DFT results

Pt$_4$Zn$_3$Al in I4/mmm; HSE06; energy of formation -0.86 eV per atom
Sc$_5$Co$_4$Pd in P4/mmm; LDA (remark: doubtful: it includes the strain energy of another functional's geometry); energy of formation -0.49 eV per atom